one Sc atom on free-standing monolayer 1T-HfSe2 with one Se vacancy in the upper face, where it lands from above
functional: r2SCAN+rVV10
remark: this method missed its lab check
z − z$_{mid}$, with z$_{mid}$ the mid-plane of the sheet: 2.33 Å

amorphous In-Ga-Zn-O (In:Ga:Zn = 4:2:3), In atom (bonded to 5 O; to 6 O without the defect; 3.54 Å from the defect) at an O vacancy with one H 2.8 Å away (charge -1; as H on metal; the missing O was bonded to 3 In; the metals nearest to the vacant site are In at 1.9 Å, In at 2.0 Å, In at 2.5 Å, In at 3.1 Å and In at 3.2 Å)
functional: HSE06 on r2SCAN geometries
remark: such values missed their lab check, which had only other elements; a learned potential made the glass; metals trap two of the electrons, and in HSE06 such forms are almost never as stable as charge +1
C_Q(¹¹⁵In): 290 MHz